Computed values

r2SCAN predicts that Cd2 Mg5 O7 (space group R3m, rhombohedral) (remark: without LO-TO splitting) has a maximum zone-center phonon frequency (no LO-TO splitting) of 690 cm^-1.